Calculated properties

Compound; Symmetry; Case; Method; Remark; Result
wolframite-type InNbO4; -; tellurium-for-indium substitution, 1 out of 4; r2SCAN+rVV10; -; "theoretical maximum bandgap in the neighbourhood of the Fermi energy 2.233 eV; theoretical ε(lowest unoccupied) − ε(highest occupied) 0.000 eV"
Sc2CuC2; C2/m, no. 12; -; MACE-MPA-0 (machine-learned potential); -; volume per atom 13.3 Å^3/atom
beta-Ge3N4; -; -; HISS; -; "theoretical maximum bandgap in the neighbourhood of the Fermi energy 4.711 eV; theoretical ε(lowest unoccupied) − ε(highest occupied) 4.711 eV"
K2MnH6(110) surface; Fm-3m, no. 225; slab thickness = 11.4 Å; GGA-PBEsol; -; ionization potential 5.35 eV
NbCoC2; P4/mmm, no. 123; -; WC; -; volume per atom 9.8 Å^3/atom
gamma-TeO2(100) surface; -; slab thickness = 10.7 Å; r²SCAN; -; surface energy per unit area 0.61 J m-2
Mg2Zn2Al(100) surface; P4/mbm, no. 127; slab thickness = 6.6 Å; HSEsol; -; workfunction 3.75 eV
Pt8PdAl2; C2/m; (001) surface, 5.9 Å film; GGA-PBEsol; -; near-Fermi-level density of states (DOS, window half-width ≈ 0.2 eV) 0.846 states/eV per atom
Cr3Ni5; Cmmm; neutral Cr vacancy (next to 2 Cr and 10 Ni), 32-atom cell, Ni-rich; r2SCAN+rVV10; -; defect formation energy 5.00 eV
EuFe4Al8; I4/mmm, no. 139; neutral aluminum vacancy (10-fold site), 26-atom cell, chemical potentials of the pure elements; HSE; doubtful: it includes the strain energy of another functional's geometry; defect formation energy 2.05 eV
Ga5AlSb6; Pm, no. 6; arsenic-for-antimony substitution (site 5 of 6), 1 out of 12; optB88-vdW; doubtful: it includes the strain energy of another functional's geometry; energy of substitution -0.20 eV
BaVAsO6; P312; -; HLE16; -; "direction-averaged optical dielectric constant 4.289; n_∞ (orientational average) 2.071"
Au; Fm-3m, no. 225; substitutional lithium, 1 out of 27; GGA-PBEsol; doubtful; near-Fermi-level density of states (DOS, window half-width ≈ 0.4 eV) 0.281 states/eV per atom
MoNbSe4; Pmma, no. 51; -; PBEsol+DMFT; -; theoretical energy gap 0.00 eV
Pt3Ag2; R-3m; neutral Ag vacancy, 35-atom cell; BEEF-vdW; -; near-Fermi-level density of states (DOS, window half-width ≈ 0.4 eV) 0.856 states/eV per atom
ScAgAl; P-62c, no. 190; -; rMS-RPBEl; -; near-Fermi-level density of states (DOS, window half-width ≈ 0.4 eV) 0.455 states/eV per atom